First-principles data

Q: What does r²SCAN give for an In atom (bonded to 5 O; 3.77 Å from the defect) at an O vacancy (charge 0; the missing O was bonded to 2 In and 1 Ga; nearest metals In at 1.7 Å, In at 2.3 Å, Ga at 2.4 Å, Ga at 3.1 Å and Zn at 3.5 Å) in a-InGaZnO (In:Ga:Zn = 3:1:2) (remark: not checked against measurements; a learned potential made the glass; it may ionize in a larger cell; with the core hole its sign may differ)?
A: The initial-state In 1s binding-energy shift (relative to its element's mean in the defect-free film) is 0.15 eV and the initial-state In 1s binding-energy shift (relative to the same atom without the defect) is -0.03 eV.